Simulation summary

## Ba₄Zr₃SnO₁₂ in P4/mmm, tetragonal, -2% biaxial strain in the (001) plane
rigid-ion Morse (force field) results
energy relative to the unstrained cell: 15.52 meV/atom
mean in-plane stress, positive in tension: -8.949 GPa

## Ag₃Cu₃Sn₂ in Pmm2, orthorhombic, +1.5% biaxial strain in the (100) plane
GGA-PBE results
remark: doubtful
energy relative to the unstrained cell: 1.858 meV/atom

## SnPtS₄, 2D slab, +1% biaxial strain in its plane
GGA-PBE results
energy relative to the unstrained cell: 2.016 meV/atom
mean in-plane stress, positive in tension: 0.946 N/m

## Ni7Si4 in P-6m2, -0.5% biaxial strain in the (0001) plane
MACE-MPA-0 (machine-learned potential) results
energy relative to the unstrained cell: 0.820 meV/atom
mean in-plane stress, positive in tension: -2.274 GPa

## Cd2AsCl in P3m1, -3.6% biaxial strain in the (0001) plane
CHGNet 0.3.0 (machine-learned potential) results
energy relative to the unstrained cell: 7.909 meV/atom
mean in-plane stress, positive in tension: -0.710 GPa

## BiVO₄ (bismuth vanadate) in P4/nbm, tetragonal, +1.6% uniaxial strain along [100]
r²SCAN results
energy relative to the unstrained cell: 1.086 meV/atom
uniaxial stress, positive in tension: 1.702 GPa

## BaMg₂Bi₂ in P3̄m1, trigonal, +1.2% uniaxial strain along [0001]
DFT-LDA results
energy relative to the unstrained cell: 0.779 meV/atom
uniaxial stress, positive in tension: 0.640 GPa

## ZrSnO4 in Cmmm, -3% biaxial strain in the (010) plane, other dimensions held
MACE-MPA-0 (machine-learned potential) results
energy relative to the unstrained cell: 40.70 meV/atom
mean in-plane stress, positive in tension: -17.83 GPa

## La3NbO7 in Cmcm, -3.6% biaxial strain in the (001) plane, other dimensions held
r²SCAN results
energy relative to the unstrained cell: 42.96 meV/atom
mean in-plane stress, positive in tension: -13.55 GPa

## Mo₄IrPt₃ in Pmm2, orthorhombic, -1.5% biaxial strain in the (001) plane
PET-MAD-S 1.6 (machine-learned potential) results
energy relative to the unstrained cell: 11.60 meV/atom
mean in-plane stress, positive in tension: -8.506 GPa

## GaBNAs in P-6m2, +2% uniaxial strain along [11-20], other dimensions held
PBE+D3(BJ) results
energy relative to the unstrained cell: 7.198 meV/atom
uniaxial stress, positive in tension: 7.179 GPa

## Sn₃Ge₅ in P3m1, trigonal, +1% biaxial strain in the (0001) plane
GGA-PBE results
energy relative to the unstrained cell: 1.945 meV/atom
mean in-plane stress, positive in tension: 1.077 GPa